DFT results

cubic RbPbBr3 [Pm-3m], under 2 GPa / SCAN / conduction-band effective mass: 0.18 m_e
theta-Al2O3 [C2/m], -3% equibiaxial strain in (001) / DFT (PBEsol) / conduction-band effective mass: 0.40 m_e
SnMgS2 [P4mm] / rev-vdW-DF2 / conduction-band effective mass: 0.35 m_e
cubic RbZnF3, +0.5% equibiaxial strain in (111) / DFT (PBE) / conduction-band effective mass: 0.42 m_e